Calculated properties

Formula	Case	Method	Shortest bond from adsorbate Ti to surface Co [Å]	Shortest bond from adsorbate F to surface Si [Å]	Largest change in Ti-F bond length on adsorption [Å]
TiF4 adsorbed on bare CoSi2(111), ending in a Si-Co-Si trilayer	coverage 0.91 per nm², intact	r2SCAN+rVV10	2.45	1.75	0.294